First-principles data

Cd$_{7}$Pt$_{3}$ (Im$\bar{3}$m) / PW91 / density of states within about 0.4 eV of the Fermi level 0.383 states/eV per atom